Calculated properties

We ran r²SCAN+rVV10//rev-vdW-DF2 on H$_{2}$ on Ir(111) with 2.5 preadsorbed MeCp ligands per nm² (1.61 nm² cell) (remark: the same calculation in rev-vdW-DF2 missed its lab check on clean surfaces) and found that its adsorption energy (negative values indicate binding) is -0.06 eV.

When Ir_Mo in MoSi$_{2}$(112) (tetragonal, Si-terminated, site depth 5.0 Å) is calculated with BEEF-vdW on rescaled rev-vdW-DF2 geometries (remark: the same calculation in rev-vdW-DF2 missed its lab check on pure metals), the ΔE$_{sub}$ (Ir from Ir(s), Mo to Mo(s)) is 0.46 eV.

We ran CCSD(T)//PBE0-D3(BJ) on the gas-phase reaction Hdmap → CH3CHCHN(CH3)CH3 + H2O (Hdmap: 1-dimethylamino-2-propanol) (remark: the same calculation in ωB97M-V missed its lab check on main-group barriers) and found that its activation enthalpy of an individual reaction step at 298 K is 284.5 kJ mol⁻¹.

When CF3COOH adsorbed on bare NiSi(010), in the setting Pnma, whose b is the shortest axis (coverage 0.89 per nm², intact) is calculated with rev-vdW-DF2 (remark: the thin slab distorts; the surface is metastable, as it has a lower form; at best metastable, as a reacted form is lower in r2SCAN+rVV10), the length of the shortest adsorbate-to-surface O-Si bond is 1.71 angstrom.

When Fe on Si's site in alpha-quartz SiO2 [P3221] (in its lowest form at each charge) is calculated with DD-r²SCAN (remark: the supercell may bias an open shell's anisotropy; not checked against measurements), the slope of the defect formation energy versus biaxial strain in the (001) plane (tensile positive) for charge state 0 is -17 meV/%, the lowest slope of formation energy vs. tensile strain among defect orientations, uniaxial stress along [100], charge 0 is -15 meV/% and the strain derivative of the defect formation energy for uniaxial stress along [100] (tensile strain positive), charge state 0, maximum over defect orientations is 8 meV/%.

When InP (indium(III) phosphide) [F$\bar{4}$3m, No. 216] (under a constant hydrostatic pressure of 8 GPa) is calculated with DFT-PBEsol, the unit-cell parameter a is 5.693 angstrom. In experiments on InP (zincblende, F-43m) at ambient pressure, a = 5.869 Å (table headed low temperature).

When the reaction Ir(CH3CH(CH2)CH3)F5* → Ir(CH3C(CH2)CH3)F5* + H* on Al/Ir-terminated IrAl(110) is calculated with harmonic transition-state theory on rev-vdW-DF2 (remark: this method missed its lab check on barriers; a bond is so stretched that an adsorbate may be little more than its pieces), the log10 of the forward rate constant in s⁻¹ at 200 °C is 6.7, the log10 of the forward rate constant in s⁻¹ at 300 °C is 7.8 and the log10 of the forward rate constant in s⁻¹ at 400 °C is 8.6.

We ran ωB97X-D3(BJ) on gaseous SiMeF⁺ (doublet, cation of: fluoro(methyl)silicon) and found that its r(Si-C) is 1.856 angstrom, its r(Si-F) is 1.554 angstrom and its C–Si–F angle is 115 degrees.

We ran DFT (r2SCAN) on a Ta-for-Ti substitution in rutile titania and found that its Q$_{Bader}$(Ta), q = +1 is 3.07 e.

We ran DFT (r2SCAN) on an O atom (bonded to 2 In and 1 Ga; 2.72 Å from the defect) at interstitial H (charge -1; as a hydroxyl; nearest metals Ga at 2.4 Å, Ga at 2.5 Å, Zn at 2.5 Å, Zn at 3.2 Å and In at 3.4 Å) in amorphous InGaZnO4 of low density (4.75 g/cm³) (remark: not checked against measurements; a learned potential made the glass; metals trap two of the electrons, and in HSE06 such forms are almost never as stable as charge +1; includes a lasting rearrangement of the glass; without the cell's charged background, about 0.2 eV higher per unit of positive charge; with the core hole its sign may differ) and found that its ΔE$_{B}$(O 1s, initial state) with respect to the pristine-film O average is -0.08 eV and its initial-state ΔBE(O 1s) vs. the same atom without the defect is 0.12 eV.

We ran scalar-relativistic ωB97M-V on a pair of neutral Si and Sr atoms in vacuum (lowest electronic state found, relative to the separate atoms) (remark: not checked against measurements) and found that its interatomic potential energy U(r) at r = 1.8 Å is 5.064 eV, its interatomic potential energy U(r) at r = 2 Å is 2.379 eV, its interatomic potential energy U(r) at r = 2.2 Å is 1.024 eV, its interatomic potential energy U(r) at r = 2.4 Å is -0.137 eV and its interatomic potential energy U(r) at r = 2.6 Å is -0.883 eV.

When gaseous SnH3(vinyl) (name: trihydrido(vinyl)tin) is calculated with PBE0-D3(BJ)//ωB97X-D3(BJ) (remark: not checked against measurements), the IE_v is 9.93 eV and the adiabatic ionization potential with rearrangement of the cation is 7.61 eV.

When the reaction Mo(cyclo[C(CHCH3)CHCHCHCH])(EtCp)* → Mo(EtCp)* + cyclo[C(CHCH3)CHCHCHCH]* on Mo(110) is calculated with rev-vdW-DF2, the d$_{TS}$(Mo-C), breaking bond is 3.19 angstrom, the rigid-slab imaginary frequency at the first-order saddle point, given as a positive number is 154 cm-1, the Q$_{ads}$^TS (Bader, net) is -1.17 e and the ZPVE correction to the forward barrier height is -0.04 eV.

We ran transition-state theory on ωB97M-V//r²SCAN+rVV10 on the reaction [C6H6N]* + Mo(CO)6 → [C6H6N]Mo(CO)5* + CO at a full inhibitor layer of aniline (bound by aniline + OH* → C6H6N* + H2O; 4.5 per nm²) on amorphous Al2O3 with 7.2 OH per nm² (1.11 nm² cell, gas at 10 Pa) (remark: not checked against measurements; from a constrained structure, not a true saddle; one patch of a glass that a learned potential made; the final products' energy is unknown; the slab has a lower form; with estimated vibrations) and found that its log10(net TOF / s⁻¹) at 150 °C, without competing reactions is -70.6, its log10(net TOF / s⁻¹) at 250 °C, without competing reactions is -57.2 and its log10(net TOF / s⁻¹) at 350 °C, without competing reactions is -48.0.

We ran DFT-PBEsol on the band of the skeletal bend at C bonded to two C and N (mixed with the skeletal bend at CH bonded to two C and Ru; the highest in wavenumber of 3 such; one mode per cell) at the reacting site after the step aniline → NHPh* + H* (aniline dissociates at a bond to H) on adsorbate-free Ru(0001) (1.0 nm² cell) (remark: not checked against measurements; the product may have lower forms) and found that its out-of-plane IR intensity per cell is 0.3 km/mol.

When a Zn atom (bonded to 5 O; 3.67 Å from the defect) at an O vacancy holding one H (charge +1; as H on metal; the missing O was bonded to 1 In, 1 Ga and 2 Zn; nearest metals Zn at 1.9 Å, Zn at 2.0 Å, Ga at 2.9 Å, Ga at 3.0 Å and In at 3.7 Å) in amorphous In-Ga-Zn oxide (In:Ga:Zn = 4:2:3) is calculated with DFT (r2SCAN) (remark: such values missed their lab check; a learned potential made the glass; includes a lasting rearrangement of the glass), the C_Q(⁶⁷Zn) is -6.2 MHz and the asymmetry parameter of the nuclear quadrupole interaction is 0.15.

When W on Si's site in 4H-SiC [P63mc] (4H polytype, charge -1, spin 3/2, on the hexagonal site of Si, about C3v symmetry, nucleus: W with 4 C at 2.03 to 2.09 Å, part of the defect and with the most spin) is calculated with PBEsol on HSE06 geometries (remark: a mean over unlike nuclei or directions), the Voronoi spin population of the atom is 1.409 electrons.

When one Hf atom on free-standing pristine monolayer 1H-WSe2 is calculated with rev-vdW-DF2 on r²SCAN+rVV10 geometries (remark: not checked against measurements; the highest hop lies on one face, not in the crossing; assumes that the spin changes freely; a lower state that displaces an atom of the sheet isn't counted), the energy barrier for passing through the monolayer from its lowest-energy site is 1.11 eV.

When Ru on Sc's site in ScAl7N8 [Cm] (an ordered alloy, in the growth that favours it most, with chemical potentials relative to the elements of 0 eV for Ru and -3.33 eV for Sc) is calculated with r²SCAN with HSE06 band edges (remark: the host itself is unstable; the chemical potentials are unsure; not checked against measurements), the formation energy at the VBM for charge state +2 is -1.29 eV, the formation energy at the VBM for charge state +1 is 0.06 eV, the formation energy at the VBM for charge state 0 is 3.28 eV, the formation energy at the VBM for charge state -1 is 7.17 eV, the formation energy at the VBM for charge state -2 is 11.57 eV and the defect formation energy E^f for a mid-gap Fermi level is 2.73 eV.

When O vacancy with 2 added H atoms near the amorphous SiO$_{2}$/amorphous InGaZnO$_{4}$ interface (5.6 Å into the amorphous SiO2 from interface 1) is calculated with DFT (r2SCAN) (remark: one site in one model; a metastable level in HSE06; the passivant doesn't stay bonded at the defect; the same calculation in HSE06 missed its lab check), the (+3/+2) charge transition level above the a-InGaZnO$_{4}$ VBM is 0.07 eV.

We ran B2GP-PLYP-D3(BJ)//ωB97X-D3(BJ) on the gas-phase dissociative ionization e⁻ + ZnMe(hfac) → Zn(hfac)⁺ + CH3 + 2 e⁻ (hfac: hexafluoroacetylacetonato) (remark: not checked against measurements) and found that its thermodynamic threshold energy at 0 K is 10.95 eV.

We ran DFT-PBEsol on Mn diffusing interstitially in HfO$_{2}$ (hafnia) [Pca2$_{1}$, No. 29] (path: the lowest for long-range travel along one line, charge 0) (remark: a change of spin could lower the barrier; a rival form or path lies close; the supercell may bias an open shell's anisotropy; not checked against measurements) and found that its slope of migration energy vs. tensile biaxial strain in the (001) plane is -121 meV/% and its strain derivative of the migration barrier for uniaxial stress along [100] (tensile strain positive) is -41 meV/%.

We ran DFT (r2SCAN) on cleavage through a sheet of Sb on Cu sites in the (100) plane of Cu [Fm-3m] (3.92 Sb per nm² or 1 per 4 primitive cells of the plane, neutral cell, cut between atomic planes 1.79 Å apart) and found that its cleavage stress σ at an opening of 0.25 Å (unrelaxed) is 14.5 GPa, its cleavage stress σ at an opening of 0.45 Å (unrelaxed) is 17.7 GPa, its cleavage stress σ at an opening of 0.52 Å (unrelaxed) is 17.9 GPa, its cleavage stress σ at an opening of 0.65 Å (unrelaxed) is 17.4 GPa, its cleavage stress σ at an opening of 0.9 Å (unrelaxed) is 14.9 GPa and its cleavage stress σ at an opening of 1.4 Å (unrelaxed) is 8.80 GPa.

We ran r²SCAN with HSE06 band edges on a Ca-for-Ge substitution in zinc-blende Ge$_{0.5}$Si$_{0.5}$ [F$\bar{4}$3m, No. 216] (remark: not converged with the cell's size; unreliable, as a larger cell changes the relaxation energy greatly) and found that its mean phonon energy E$_{ph}$ for capture of a hole by the -2 charge state is 22 meV.

We ran r²SCAN on HSE06 geometries on a Si-for-N substitution in w-aluminum nitride (charge +1, spin 1, about Cs symmetry, nucleus: N with 4 Al at 1.88 to 1.91 Å, 3.25 Å from the atom with the most spin) and found that its ¹⁴N NQCC is 0.34 MHz and its Voronoi spin population of the atom is 0.045 electrons.

We ran HSE06 (relaxed in HSE06) on interstitial oxygen in amorphous In$_{2}$O$_{3}$ (at a site where it rests at charge 0 as a peroxide ion, with O bonded to In at 2.17 Å, In at 2.46 Å, In at 2.46 Å, and O bonded to In at 2.12 Å, In at 2.22 Å) (remark: a learned potential made the glass; not checked against measurements, and a related check on crystals missed; one site in one model; includes a lasting rearrangement of the glass) and found that its (0/1-) charge transition level below the CBM is -0.08 eV, its (1-/2-) charge transition level below the CBM is 0.83 eV, its (0/2-) charge transition level above the VBM is 1.70 eV, its (0/1-) charge transition level above the VBM is 2.15 eV and its (1-/2-) charge transition level above the VBM is 1.25 eV.

When w-GaN:B with B at 16.7% of cation sites ((0001) film at +2% biaxial strain, one quasi-random Ga40B8N48 cell) is calculated with DFT (r2SCAN) (remark: not checked against measurements), the static relative permittivity ε$_{r}$ normal to c at constant strain is 10.79 and the ε$_{33}$^S (static) is 11.12.

We ran PBEsol on r²SCAN+rVV10 geometries on the (11$\bar{2}$0) 180° domain wall in wurtzite Al$_{0.708}$Sc$_{0.292}$N (the armchair inversion boundary, one random arrangement of 240 sites) (remark: not checked against measurements) and found that its σ$_{DW}$ is 216 mJ/m² and its mean energy barrier for one-step propagation of a planar domain wall is 160 mJ/m².

We ran hybrid DFT (HSE06) on the Σ51 (117)[1-10] symmetric tilt grain boundary in diamond-cubic Ge (remark: from thin grains and few k-points, so it can be tenths of an eV off; may depend on the cell's size) and found that its calculated Eg is 0.83 eV, its highest occupied level relative to the bulk valence band maximum is -0.28 eV and its lowest empty level relative to the bottom of the bulk conduction band is -0.16 eV.

When the reaction Al(Me-amd)* → Al* + Me-amd* on Al/Rh-terminated RhAl(110) (Me-amd: N,N'-dimethylacetamidinate) is calculated with harmonic transition-state theory on optB88-vdW//rev-vdW-DF2 (remark: the same calculation in rev-vdW-DF2 missed its lab check on barriers; DFT didn't follow the whole path), the log10 of the forward rate constant in s⁻¹ at 200 °C is -3.1, the log10 of the forward rate constant in s⁻¹ at 300 °C is -0.7, the log10 of the forward rate constant in s⁻¹ at 400 °C is 0.9 and the base-10 logarithm of the per-site reverse rate constant in s⁻¹ at 300 °C and unit coverages is 9.7.

We ran ωB97M-V//ωB97X-D3(BJ) on the gas-phase abstraction WH2Cp2 + CH3 → WHCp2 + CH4 (remark: this method missed its lab check on activation energies; strong spin-orbit coupling is left out) and found that its enthalpy barrier at 298 K with respect to the free reactants on the doublet potential energy surface is 9.2 kJ mol⁻¹.

When gaseous IrFCl2⁺ (doublet, cation of: dichlorofluoroiridium) is calculated with ωB97M-V//ωB97X-D3(BJ) (remark: a ground state's spin is unsure), the E$_{el}$(quartet) − E$_{el}$(doublet) is 0.03 eV.